[PBEsol on rescaled r²SCAN geometries] Cu in Fm-3m, Al-B pair (Al on Cu's site and interstitial B), 108-site supercell, 4.06 Å apart, sharing 1 host neighbour, B beside 6 Cu (remark: not checked against measurements; the lone B has another site of nearly the same energy; may not be converged with the k-mesh): binding energy (positive if they attract) = 0.002 eV